Compound; Space group; Theory; Result
TlLaSe2 (thallium lanthanum selenide); P63/mmc, hexagonal; DD-r2SCANH with spin-orbit coupling; calculated band gap E_g 2.53 eV
ThClF3; C2/m; r2SCAN+rVV10; compression modulus 63 GPa